DFT-PBE gives Sc11Mn3Os (space group Fm-3m) a net magnetization of 0.34 μ_B/atom. TPSS predicts that Mo2NbS8Ta (space group P-6m2) (P = 4 GPa) (remark: doubtful) has a N(E) within ~0.4 eV of EF of 0.343 states/eV per atom. DFT (r2SCAN) predicts that mullite-type Al4Bi2O9 has an electron effective mass m* of 0.58 mₑ. PET-MAD-S 1.6 (machine-learned potential) predicts that RuPt (space group R-3m) (+0.5% biaxial strain in the (0001) plane) has a strain energy of 1.246 meV per atom and an avg. in-plane stress (+ = tension) of 2.765 GPa.